Calculated properties

Crystal, Symmetry, Functional, Result
ordered Rb2Ge0.5Si0.5Se3, No. 8, r²SCAN+rVV10, mean Bader effective charge QB of Rb 0.82 e; mean Bader effective charge QB of Ge 1.04 e; mean Bader effective charge QB of Si 2.22 e; mean Bader effective charge QB of Se -1.09 e
Y2Ir6B, No. 225, r2SCAN meta-GGA, mean atomic volume 15.3 Å3/atom
ordered BaSe0.2S0.8, No. 71, HSE06 hybrid DFT, theoretical VBM–CBM gap 2.99 eV
ordered Zr0.5Ti0.5C, No. 166, r2SCAN meta-GGA, "abs. cross section per particle volume (small sphere in water, 400–700 nm) 13 μm²/μm³; abs. cross section per particle volume (small sphere in water, 700–1350 nm) 6.2 μm²/μm³"